First-principles data

Within DFT-r2SCAN, tetragonal TiNb3Al8 in I4/mmm, #139 is found to have a shear modulus of 100 GPa and a Young's modulus of 241 GPa.